Mg3IrO6 (R-3), +2% biaxial strain in the (0001) plane
functional: OFR2
computed band gap: 0.00 eV

ordered SnS<sub>0.5</sub>Se<sub>0.25</sub>Te<sub>0.25</sub> (#160), lattice fixed to that of Pb<sub>4</sub>S<sub>2</sub>SeTe
functional: AM05
computed band gap: 0.41 eV

AlCoRuV (#99)
functional: DFT-LDA
computed band gap: 0.00 eV

ordered Mg<sub>0.25</sub>Hg<sub>0.75</sub>S (#160), +2.4% biaxial strain parallel to (0001), zero out-of-plane strain
functional: GW (G0W0@r2SCAN)
computed band gap: 0.64 eV

C<sub>4</sub>H<sub>9</sub>N<sub>5</sub> (#15), under biaxial strain of -1% in the (001) plane
functional: B3PW91
computed band gap: 7.28 eV

Cl<sub>5</sub>STl<sub>2</sub>V (#107), under biaxial strain of +3% in the (001) plane
functional: HSE06 hybrid DFT
computed band gap: 2.03 eV

Pt<sub>2</sub>Sn<sub>3</sub> (#11), +3% biaxial strain parallel to (010), zero out-of-plane strain
functional: DFT (PBEsol)
computed band gap: 0.00 eV

Hf2ZrTiO8 (C2/m), +1% biaxial strain in the (001) plane
functional: DD-r2SCANH
computed band gap: 4.56 eV

Ba<sub>2</sub>F<sub>2</sub>MgSe<sub>2</sub> (#115), lattice fixed to that of Ba<sub>2</sub>CdSe<sub>2</sub>F<sub>2</sub>
functional: MS0
computed band gap: 3.25 eV

Ba2RuNbO6 (P4/mmm), P4/mmm order with 33% unlike pairs
functional: HSE06 hybrid DFT
computed band gap: 0.00 eV

MnNi2 (P21/m), -3% uniaxial strain along [100]
functional: HSE12s
computed band gap: 0.00 eV

C<sub>5</sub>H<sub>5</sub>BrClN (#29), P = 1.5 GPa
functional: HISS
computed band gap: 4.52 eV

O<sub>5</sub>PW (#15)
functional: HSE06 hybrid DFT
computed band gap: 0.00 eV

ordered Hf<sub>1.5</sub>Zr<sub>1.5</sub>TaN (#69), lattice fixed to that of Zr<sub>3</sub>Ti<sub>3</sub>Ta<sub>2</sub>N<sub>2</sub>
functional: HISS
computed band gap: 0.00 eV

CuIn<sub>6</sub>Sb<sub>2</sub> (#189)
functional: r2SCAN meta-GGA
computed band gap: 0.00 eV

H<sub>4</sub>MgNa<sub>2</sub> (#139)
functional: HSE06 hybrid DFT
computed band gap: 4.52 eV

BeGa2Te4 (I-4), +1% biaxial strain in the (001) plane
functional: HSE06 hybrid DFT
computed band gap: 1.67 eV

Al<sub>2</sub>AuPd (#12)
functional: r2SCAN meta-GGA
computed band gap: 0.00 eV

Pt6FeCr (P4/mmm), (110) in-plane biaxial strain of -0.8%
functional: DFT (PBEsol)
computed band gap: 0.00 eV

Mo3Se3S2Te (Cm)
functional: DFT-LDA
computed band gap: 0.59 eV

C15 Co<sub>2</sub>Nb
functional: HSE06 hybrid DFT
computed band gap: 0.00 eV
measured: band gap 0 eV (MgCu2 type, a metal, no gap)

RbGaAsH (P63mc)
functional: DFT-LDA
computed band gap: 0.73 eV

Y4Pd2ZnGa (R-3m), on the lattice of Y4Cu2ZnGa
functional: HSE06 hybrid DFT
computed band gap: 0.00 eV

Pb<sub>5</sub>Se<sub>6</sub>Zn (#12)
functional: HSE06 hybrid DFT
computed band gap: 1.10 eV